Formula & Space group & Case & observed & Functional & Result \\
\hline
CdAlSbSe & Pca21 & - & - & r²SCAN+rVV10 & density 4.95 g/cm³; energy above competing phases 8 meV/atom; cohesive energy 3.15 eV/atom \\
Sc₂SnO₅ & P6₃/mmc & - & - & r²SCAN+rVV10 & density 4.27 g/cm³; energy above competing phases 283 meV/atom; cohesive energy 6.16 eV/atom \\
Mo₃BN₅ & P1 & - & - & DFT-r2SCAN & density 6.07 g/cm³; energy above competing phases 84 meV/atom; cohesive energy 5.88 eV/atom; states at Fermi level 0.16 per eV per atom \\
HfRh₂Sn₂ & Pmmn & - & - & DFT-r2SCAN & density 10.65 g/cm³; energy above competing phases 21 meV/atom; cohesive energy 5.45 eV/atom; states at Fermi level 0.41 per eV per atom \\
In₂TeSe₅ & P-1 & - & - & r²SCAN+rVV10 & density 5.46 g/cm³; energy above competing phases 25 meV/atom; cohesive energy 3.07 eV/atom \\
Mn5Si3-type Cr₅Si₃ & - & - & density = 5.71 g/cm³ (hexagonal, stabilized by C, N or O) & r²SCAN+rVV10 & density 5.77 g/cm³; cohesive energy 4.38 eV/atom; states at Fermi level 0.518 per eV per atom \\
GeAs2S5 & Pba2 & - & - & r²SCAN+rVV10 & density 3.31 g/cm³; energy above competing phases 56 meV/atom; cohesive energy 3.40 eV/atom \\
RuAl₂Sn₄ & Cmcm & - & - & DFT-r2SCAN & density 6.87 g/cm³; energy above competing phases 371 meV/atom; cohesive energy 3.75 eV/atom; states at Fermi level 0.38 per eV per atom \\
Rh₂Al₂Bi & P-3m1 & - & - & r²SCAN+rVV10 & density 8.83 g/cm³; energy above competing phases 40 meV/atom; cohesive energy 5.22 eV/atom; states at Fermi level 0.21 per eV per atom \\
CdTh₄Te₃ & Im-3m & - & - & r²SCAN+rVV10 & density 10.46 g/cm³; energy above competing phases 116 meV/atom; cohesive energy 5.16 eV/atom; states at Fermi level 0.97 per eV per atom \\
MgTa₂N₄ & Cmcm & - & - & DFT-r2SCAN & density 9.45 g/cm³; energy above competing phases 89 meV/atom; cohesive energy 6.46 eV/atom \\
Rh₂Se₃ & Pbcn & spin-restricted & - & r²SCAN+rVV10 & density 8.11 g/cm³; cohesive energy 4.47 eV/atom; states at Fermi level 0.065 per eV per atom \\